First-principles data

Within HSE06, Cu5Ir in R32, #155 (-2.25% biaxial strain parallel to (10-10), zero out-of-plane strain) is found to have a calculated band gap of 0.00 eV.
AlGa4Sb5 in Cm, #8 (-0.8% equibiaxial strain in (11-20)) was studied in PBEsol, where its mean atomic volume equals 28.4 Å³/atom.
Mn3Zr2Hf in P-3m1, #164 (FM state) was studied in SCAN (remark: doubtful: the average over energy may be far from the value at the Fermi level itself, and can even change the other way), where its D(E) averaged from about 0.4 eV below to about 0.4 eV above EF equals 1.328 states/eV per atom.
GaScYN3 in Imm2, #44 (at p = 2.5 GPa) was studied in PET-MAD-S 1.6+D3(BJ) (machine-learned potential), where its mean atomic volume equals 11.7 Å³/atom.
Within r2SCAN, WHg2MgN4 in I-42m, #121 is found to have an electron band mass of 0.37 m_e.
Ag3AuO6 in P1 was studied in r2SCAN, where its electron band mass equals 0.89 m_e.
In the lab, unstrained SiC (cubic, F-43m) shows a smallest direct gap of 6.0 eV (300 K). SiC in P3m1, #156 ([11-20]–[0001] shear strain: +1.5%) was studied in MVS, where its calculated lowest direct bandgap equals 3.370 eV.
AuNi2Pd9 in P4/mmm, #123 (at p = 6 GPa) was studied in r2SCAN, where its magnetization M equals 0.38 μB per atom.
Fe5Ga in P4/mmm was studied in r²SCAN+SOC, where its magnetization M equals 2.17 μB per atom.
Within rSCAN, WYO4 in Cmmm, #65 is found to have a calculated band gap of 0.00 eV.
PdIrLa in Imma, #74 was studied in HSE06, where its calculated band gap equals 0.00 eV.
Zn2Hg3Se5 in Cm, #8 (uniaxial [100] strain of +1%) was studied in r2SCAN, where its ΔE vs. the undeformed cell equals 0.552 meV per atom and its applied uniaxial stress (σ > 0 for tension) equals 0.685 GPa.
In2Ru3B2 in Cmmm, #65 was studied in r2SCAN, where its ΔEf equals -0.08 eV/atom.
Co3V in P63/mmc, #194 (+1.5% equibiaxial strain in (0001)) was studied in PET-OMat-S (machine-learned potential), where its ΔE vs. the undeformed cell equals 7.067 meV per atom and its direction-averaged in-plane stress σip (positive for tension) equals 6.640 GPa.
rhombohedral AlBiO3 in R3c, #161 was studied in r2SCAN, where its calculated band gap equals 3.38 eV.
Hf2NiRh in P4/mmm was studied in PBEsol (remark: doubtful), where its ⟨vF⟩ equals 4.181 10⁵ m/s.